DFT results

* PbSnZn2Te4 (space group C2/m): MACE-MPA-0 (machine-learned potential) (remark: doubtful: it relaxed to a cell whose proportions differ from the given one's by over 8%; without LO-TO splitting) highest zone-center phonon 127 cm-1